[DFT (r2SCAN)] KSrAu2Si2 (P-6m2): density = 6.20 g/cm³, cohesive energy = 3.56 eV/atom, states at Fermi level = 0.58 per eV per atom